When TiMo2TaTe8 (#25) is calculated with rev-vdW-DF2, the computed band gap E_g is 0.00 eV.

We ran DFT (LDA) on SnIn2GeP4 (#42) (remark: doubtful: it includes the strain energy of another functional's geometry) and found that its formation energy is -0.01 eV per atom.